- AlGa3S4I4 (Cm): r2SCAN+D3(BJ) bulk modulus 19 GPa
- In5Al3O12 (Imm2): DFT (PBEsol) bulk modulus 164 GPa
- SnInCu (P42/mmc): MACE-MPA-0 (machine-learned potential) bulk modulus 57 GPa
- Mo8Ti (I4/mmm): DFT (PBEsol) bulk modulus 259 GPa
- SrB2C2 (P4/mbm): PET-OMat-S (machine-learned potential) bulk modulus 123 GPa
- ZrAgAl (I4mm): DFT (PBEsol) bulk modulus 116 GPa
- NiSrBaH4 (Cmcm): PET-OMat-S (machine-learned potential) bulk modulus 31 GPa
- AgCuBeCl4 (I-4): PET-OMAD-S (machine-learned potential) bulk modulus 26 GPa
- magnesium telluride (Cmc21): DFT (PBEsol) bulk modulus 36 GPa
- La4AsPTe2 (Pmm2): DFT (PBEsol) bulk modulus 67 GPa
- Ba2SH2 (P-3m1): DFT (PBEsol) bulk modulus 37 GPa
- W9V2Nb (Immm): DFT (PBEsol) bulk modulus 291 GPa